According to r²SCAN, Ba3Sr3Se2Te4 (space group C2, no. 5) has a static ε_r of 14.0.
At the r²SCAN level, LiNbO2 (space group P63/mmc) shows a static ε_r of 14.8.
At the r²SCAN level, Ge-III shows a static ε_r of 26.7. Measurements on Ge (Fd-3m) find a static permittivity of 15.9 (at 300 GHz, partly sample-dependent).
According to GGA-PBEsol, CaZn3O4 (space group P-4m2, no. 115) (remark: doubtful) has a static ε_r of 9.3.
According to GGA-PBEsol, ScTaO4 (space group I4_1/a, no. 88) has a static ε_r of 59.7.
At the r²SCAN level, Cs2InScS4 (space group P-3m1, no. 164) shows a static ε_r of 13.3.
At the GGA-PBEsol level, K2ZrTeO6 (space group Fm-3m, no. 225) shows a static ε_r of 18.0.
According to r²SCAN+D4, KCuCl2 (space group I-42d, no. 122) has a static ε_r of 8.4.
According to GGA-PBEsol, KGaH2 (space group Cmcm, no. 63) (remark: doubtful) has a static ε_r of 9.4.
At the GGA-PBEsol level, TlNO3 (space group R3m) shows a static ε_r of 10.4. As measured, TlNO3 (Pnma) has a static permittivity of 16.5.
At the GGA-PBEsol level, GaPS2TeSe (space group P1, no. 1) shows a static ε_r of 12.0.
According to GGA-PBEsol, CsScSeTe (space group R3m, no. 160) has a static ε_r of 16.6.
According to r²SCAN, ordered Sr0.5Ca0.5O (space group I4_1/amd, no. 141) has a static ε_r of 20.1.
According to GGA-PBEsol, CsCuS (space group Cmcm, no. 63) (under uniaxial strain of +1.2% in the [010] direction) has a static ε_r of 8.2.
At the GGA-PBEsol level, Cs3TeO4H (space group P-43m, no. 215) (remark: doubtful) shows a static ε_r of 7.3.
According to GGA-PBEsol, Ag2SiS3 (space group P2_1/c, no. 14) has a static ε_r of 10.9.